Calculated properties

| Crystal | Space group | Theory | Result |
|---|---|---|---|
| Zr4ZnSb | P4/mcc | r²SCAN | CIELAB lightness L* 78; CIELAB a* -2; b* 7; CIELAB chroma C* 7 |
| La2NiPt3Ge4 | P-4m2, No. 115 | r²SCAN | unscreened plasma energy of the conduction electrons 4.24 eV; unscreened plasma energy (minimum over polarisation directions) 2.21 eV; lowest volume plasmon energy Ep 13.53 eV; −ε′/ε″ (633 nm) 0.20; αs (opaque sample) 43 %; visible light transmission (VLT) through a 10 nm film 36 % |